## gaseous NbF, name: niobium monofluoride
ωB97M-V//ωB97X-D3(BJ) results
remark: a ground state's spin is unsure
niobium 5s content of the orbital containing the added electron in the relaxed negative ion: 88 %
added-electron orbital character not attributable to occupied free-atom shells (geometry-optimized anion): 8 %
rms radius of the anion orbital holding the extra electron after geometry relaxation: 2.7 angstrom